DFT results

When HfCl4 adsorbed on a full inhibitor layer of acetylacetone (enol) (bound by Hacac + NH2* → C5H7O2* + NH3; 3.4 per nm²) on amorphous Si₃N₄ with 4.3×10¹⁴ cm⁻² NH₂ and 4.3×10¹⁴ cm⁻² NH (supercell area of 1.16 nm²) is calculated with HSE06-D3(BJ)//r2SCAN+rVV10 (remark: not checked against measurements; one patch of a glass that a learned potential made; the slab has a lower form), the adsorption energy of the intact molecule, negative when bound is -1.48 eV.
When RuO4 adsorbed on amorphous SiO2 with 4.1 Si-CH3 per nm² (1.45 nm² cell) is calculated with rev-vdW-DF2//r2SCAN+rVV10 (remark: not checked against measurements; a lower, reacted state exists; one patch of a glass that a learned potential made; the slab may have a lower form), the adsorption energy of the intact molecule, negative when bound is -0.43 eV.